When C14H17NO2S3 (P-1) is calculated with r2SCAN+rVV10, the principal component of the electric field gradient at the nitrogen site is -9.07 ×10²¹ V/m², the (V_xx − V_yy)/V_zz at the N site is 0.17, the abs(C_Q) for N is 4.48 MHz and the highest nuclear quadrupole resonance frequency of nitrogen is 3.55 MHz.
We ran r2SCAN+rVV10 on ScTe (Fm-3m) and found that its Im ε_inter at ħω = 3 eV is 4.5 and its Im ε_inter at ħω = 5 eV is 8.7.
When RbAgCu2Br4 (I222) is calculated with r2SCAN+rVV10, the principal component of the electric field gradient at the copper site is -7.03 ×10²¹ V/m², the (V_xx − V_yy)/V_zz at the Cu site is 0.17, the abs(C_Q) for Cu is 37.4 MHz, the highest nuclear quadrupole resonance frequency of copper is 18.8 MHz, the principal component of the electric field gradient at the bromine site is 16.4 ×10²¹ V/m² and the (V_xx − V_yy)/V_zz at the Br site is 0.97.
We ran r2SCAN+rVV10 on Y6Sb5Te (C2/m) and found that its absorption cross section per unit volume of a small sphere in water from 400 to 700 nm is 12 μm²/μm³ and its absorption cross section per unit volume of a small sphere in water from 700 to 1350 nm is 3.7 μm²/μm³.